Computed values

zinc-blende InP in F-43m, C on In's site, charge -1, C relaxed off the site | HSE06 hybrid DFT (remark: rough, as its electronic state depends on the k-points) | C–P distance for the 3 nearest P atoms among the neighbors of C and of its initial site: 1.83 Å | C–P stretching force constant for the 3 nearest P atoms among the neighbors of C and of its initial site: 10.4 eV/Å² | d(C–P) for the 4th closest P atom among the neighbours of C and of its initial site: 3.27 Å | radial force constant for the 4th shortest C–P contact (counting P atoms neighbouring C or its unrelaxed site): 0.4 eV/Å²